compound & system & method & remark & new fluorine–aluminum bond length in the product [Å] & new carbon–oxygen bond length in the product [Å] \\
\hline
clean amorphous Al₂O₃ surface & ligand transfer O* + COF2 → O-COF* + F*, which hands F to a top Al atom (originally bonded to 3 O), 1.11 nm² cell & r2SCAN+rVV10 & one patch of a glass that a learned potential made & 1.67 & 1.28 \\